bare Ru(0001) slab, reaction Ru(acac)2(CO)2 → Ru(acac)2(CO)* + CO* (Ru(acac)2(CO)2 = bis(acetylacetonato)dicarbonylruthenium) at a full inhibitor layer of bis(dimethylamino)dimethylsilane (bound by SiMe2(NMe2)2 → SiC6H17N2* + ½ H2; 1.9 per nm²), less one molecule per cell,, cell footprint 1.57 nm² / optB88-vdW//r2SCAN+rVV10 (remark: not checked against measurements) / transition-state energy (relative to the separated reactants): -2.21 eV / activation barrier (from the adsorbed state): 0.10 eV / shift of the transition-state energy by the inhibitor (inhibited less uninhibited surface, each at its best site): 0.66 eV / reaction energy (from the separated reactants to the adsorbed products): -2.70 eV
bare W(110) slab, reaction Ru(tmm)(CO)3 → C7H5O3Ru* + H* (by C-H scission; Ru(tmm)(CO)3 = tricarbonyl(trimethylenemethane)ruthenium) at a full inhibitor layer of butanethiol (bound by BuSH → C4H9S* + ½ H2; 6.1 per nm²), cell footprint 1.48 nm² / rev-vdW-DF2//r2SCAN+rVV10 (remark: not checked against measurements; a structure isn't fully relaxed; from a constrained structure, not a true saddle) / transition-state energy (relative to the separated reactants): 4.70 eV / activation barrier (from the adsorbed state): 4.96 eV / shift of the transition-state energy by the inhibitor (inhibited less uninhibited surface, each at its best site): 9.70 eV
pristine TiN(100), reaction Ru(cymene)(chd) → Ru(cymene)* + chd* (Ru(cymene)(chd) = (1,3-cyclohexadiene)(p-cymene)ruthenium) at a full inhibitor layer of bis(dimethylamino)dimethylsilane (bound by SiMe2(NMe2)2 → SiC4H12N* + C2H6N*; 1.1 per nm²), less one molecule per cell,, cell footprint 1.78 nm² / r2SCAN+rVV10 (remark: not checked against measurements) / transition-state energy (relative to the separated reactants): -0.09 eV / activation barrier (from the adsorbed state): 1.27 eV / reaction energy (from the separated reactants to the adsorbed products): -1.99 eV
OH-terminated amorphous HfO₂ (6.7 OH nm⁻²), reaction [C4H9S]* + HfCp(OMe)3 → OMe* + [C4H9S]Hf(C5H5)(OMe)2 (HfCp(OMe)3 = (cyclopentadienyl)trimethoxohafnium) at a full inhibitor layer of butanethiol (bound by BuSH + OH* → C4H9S* + H2O; 3.3 per nm²), cell footprint 1.19 nm² / HSE06-D3(BJ)//r2SCAN+rVV10 (remark: not checked against measurements; from a constrained structure, not a true saddle; one patch of a glass that a learned potential made) / transition-state energy (relative to the separated reactants): -0.43 eV / activation barrier (from the adsorbed state): 0.35 eV
bare Cu(111) slab, reaction [C2H3O2]* + Ru(PhEt)(Et-chd) → [C2H3O2]Ru(PhEt)* + Et-chd (Ru(PhEt)(Et-chd) = (1-ethyl-1,4-cyclohexadiene)(ethylbenzene)ruthenium) at a full inhibitor layer of acetic acid (bound by AcOH → C2H3O2* + ½ H2; 6.7 per nm²), cell footprint 1.48 nm² / optB88-vdW//r2SCAN+rVV10 (remark: not checked against measurements; from a constrained structure, not a true saddle; the true top may be higher) / transition-state energy (relative to the separated reactants): 1.17 eV / activation barrier (from the adsorbed state): 1.94 eV
amorphous SiO2 with 4.1 OH per nm², reaction O-H* + HfCl4 → O-HfCl3* + HCl at a full inhibitor layer of benzoic acid (bound by PhCOOH + OH* → C7H5O2* + H2O; 3.4 per nm²), 1.45 nm² cell / r2SCAN+rVV10 (remark: not checked against measurements; one patch of a glass that a learned potential made; the slab has a lower form) / transition-state energy (relative to the separated reactants): 0.92 eV / activation barrier (from the adsorbed state): 1.93 eV / shift of the transition-state energy by the inhibitor (inhibited less uninhibited surface, each at its best site): 1.65 eV / reaction energy (from the separated reactants to the adsorbed products): 0.86 eV / reaction energy (from the separated reactants to the separated products): 0.51 eV